Calculated properties

Q: What does r2SCAN give for a SrPtO$_{3}$(11$\bar{2}$0) slab in R$\bar{3}$, no. 148 (8.3 Å thick film)?
A: The ionization energy is 4.7 eV.

Task: estimate the r2SCAN result for a GaAl$_{2}$PSb$_{2}$(100) slab in Imm2, no. 44 (4.2 Å thick film).
Answer: ionization energy 5.5 eV

Q: What does r2SCAN-L give for S$_\text{Se}$ (6-fold site) in a sheet of Bi$_{2}$Se$_{2}$Te (1 of 14 replaced) (remark: doubtful)?
A: The ionization energy is 5.6 eV.

Q: What does PBEsol give for the (100) surface of wurtzite-derived Mg2SbN3 in Cmc21 (5.1 Å film)?
A: The ionization energy is 4.7 eV.

Q: What does r2SCAN give for the (11-20) surface of Y2CF2 in P-3m1 (9.1 Å film)?
A: The ionization energy is 3.0 eV.

Q: What does PBEsol give for a SrAgBi(11$\bar{2}$0) slab in P6$_{3}$mc, no. 186 (4.9 Å thick film)?
A: The ionization energy is 3.6 eV.

Task: estimate the r2SCAN+D4+SOC result for the (010) surface of CaBiO2Cl in P21/m (8.2 Å film).
Answer: ionization energy 6.1 eV

Task: estimate the PBEsol result for a Li$_{2}$TlMnBr$_{6}$(100) slab in P$\bar{1}$, no. 2 (10.4 Å thick film) (remark: doubtful: the cells may differ in a second way, such as a distortion that only some of them made, so their differences needn't come from the stated change).
Answer: ionization energy 6.0 eV

Task: estimate the SG4 result for a Cu$_{2}$SiS$_{3}$(010) slab in Fdd2, no. 43 (11.0 Å thick film).
Answer: ionization energy 5.1 eV

Q: What does HSE06 give for a CsRbPdSe$_{2}$(100) slab in Imm2, no. 44 (3.8 Å thick film)?
A: The ionization energy is 4.0 eV.

Task: estimate the LDA result for the (110) surface of MoGeO4 in I41md (6.8 Å film).
Answer: ionization energy 5.8 eV

Q: What does r2SCAN give for a RbCaBrI$_{2}$(010) slab in P2$_{1}$/m, no. 11 (4.6 Å thick film)?
A: The ionization energy is 6.6 eV.

Q: What does TASK give for a Cs$_{2}$TlSb(010) slab in Imm2, no. 44 (9.4 Å thick film)?
A: The ionization energy is 1.3 eV.

Task: estimate the r2SCAN+rVV10 result for a freestanding sheet of YFeF$_{6}$.
Answer: ionization energy 8.8 eV

Task: estimate the HSE06 result for a RbCoBiCl$_{6}$(11$\bar{2}$0) slab in P312, no. 149 (10.0 Å thick film).
Answer: ionization energy 7.4 eV

Task: estimate the rev-vdW-DF2 result for a (10$\bar{1}$0)-oriented film of Cs$_{2}$CaCdI$_{6}$ (≈7 Å thick, I → Cl substitution at the outermost I sites).
Answer: ionization energy 5.5 eV